Task: estimate the r2SCAN-D4//ωB97X-D3(BJ) result for the gas-phase ion-pair formation e⁻ + MoMeF → MoMe⁺ + F⁻ + e⁻ (remark: not checked against measurements).
Answer: minimum energy thermochemically required for the reaction at 0 K 9.45 eV

Task: estimate the B2GP-PLYP-D3(BJ)//ωB97X-D3(BJ) result for the gas-phase dissociative ionization e⁻ + c-C4F6 → C4F5⁺ (SMILES F[C]1C(F)=C(F)C1(F)F) + F + 2 e⁻ (parent molecule: hexafluorocyclobutene) (remark: this method's mean absolute error is over its lab check's limit).
Answer: minimum energy thermochemically required for the reaction at 0 K 12.94 eV

Q: What does PBE0-D3(BJ)//ωB97X-D3(BJ) give for the process SiH(OSiH3)(g) + e⁻ → SiH(g) + SiH3O⁺(g, rearranged) + 2e⁻ (remark: not checked against measurements)?
A: The minimum energy thermochemically required for the reaction at 0 K is 11.36 eV.

Q: What does r2SCAN-D4//ωB97X-D3(BJ) give for the gas-phase ion-pair formation e⁻ + SiMe2(SiMe3) → SiMe(SiMe3)⁺ + CH3⁻ + e⁻ (remark: not checked against measurements)?
A: The minimum energy thermochemically required for the reaction at 0 K is 9.92 eV.

Task: estimate the PBE0-D3(BJ)//ωB97X-D3(BJ) result for the gas-phase dissociative electron attachment e⁻ + SnH2(OMe) → SnH(OMe) + H⁻ (remark: not checked against measurements).
Answer: minimum energy thermochemically required for the reaction at 0 K 0.90 eV

Task: estimate the B2GP-PLYP-D3(BJ)//ωB97X-D3(BJ) result for the gas-phase ion-pair formation e⁻ + InMe2(OAc) → InMe(OAc)⁺ + CH3⁻ + e⁻ (remark: not checked against measurements).
Answer: minimum energy thermochemically required for the reaction at 0 K 9.24 eV

Q: What does PBE0-D3(BJ)//ωB97X-D3(BJ) give for the gas-phase dissociative electron attachment e⁻ + AuCl(CNMe) → AuCl⁻ + CNMe (CNMe: methyl isocyanide) (remark: not checked against measurements)?
A: The minimum energy thermochemically required for the reaction at 0 K is 0.83 eV.

Q: What does B2GP-PLYP-D3(BJ)//ωB97X-D3(BJ) give for the dissociative attachment of a free electron to PdOF (gas phase, products PdO⁻ and F) (remark: not checked against measurements; spin-contaminated)?
A: The minimum energy thermochemically required for the reaction at 0 K is 2.54 eV.

Task: estimate the B2GP-PLYP-D3(BJ)//ωB97X-D3(BJ) result for the appearance of O⁺ from gaseous CrO3 under electron impact (co-products: CrO2 + 2 e⁻) (remark: not checked against measurements; the double hybrid and the other functionals disagree; spin-contaminated).
Answer: minimum energy thermochemically required for the reaction at 0 K 19.51 eV

Q: What does B2GP-PLYP-D3(BJ)//ωB97X-D3(BJ) give for the gas-phase dissociative electron attachment e⁻ + AlH2(OSiMe3) → AlH2⁻ + OSiMe3 (remark: not checked against measurements)?
A: The minimum energy thermochemically required for the reaction at 0 K is 4.93 eV.

Q: What does r2SCAN-D4//ωB97X-D3(BJ) give for the gas-phase dissociative ionization e⁻ + FNO2 → FNO + O⁺ + 2 e⁻ (remark: not checked against measurements)?
A: The minimum energy thermochemically required for the reaction at 0 K is 16.95 eV.

Task: estimate the PBE0-D3(BJ)//ωB97X-D3(BJ) result for the gas-phase dissociative ionization e⁻ + SiMe3(OiPr) → SiMe2(OiPr) + CH3⁺ + 2 e⁻ (remark: not checked against measurements).
Answer: minimum energy thermochemically required for the reaction at 0 K 13.81 eV